DFT results

| crystal | case | functional | minimum O-In distance between adsorbate O and surface In [Å] | closest H···F hydrogen-bonding contact, adsorbate O-H as donor [Å] | largest Δr(O–H) upon adsorption [Å] | largest change in O–O bond distance upon adsorption [Å] |
|---|---|---|---|---|---|---|
| H2O2 adsorption on fluorinated bixbyite In2O3(111), bridging F coverage 3.4 nm⁻² | undissociated, 0.56 molecules/nm² | r2SCAN+rVV10 | 2.26 | 1.58 | 0.034 | 0.006 |